Q: What does r2SCAN ΔSCF give for an O atom (neighbours Zn at 1.83 Å (which has 4 O), Zn at 1.95 Å (4 O), In at 2.13 Å (5 O); 2.4 Å from the defect) at interstitial H (charge -1; as H on metal; nearest metals In at 1.8 Å, In at 1.9 Å, Zn at 2.8 Å, Zn at 3.0 Å and Zn at 3.3 Å) in underdense amorphous InGaZnO4 of density 5.24 g/cm³ (remark: not checked against measurements; a learned potential made the glass; usually not the lowest form at this charge; includes a lasting rearrangement of the glass; without the cell's charged background, about 0.2 eV higher per unit of positive charge)?
A: The O 1s core-level binding energy shift relative to the O average in the defect-free film is -1.09 eV.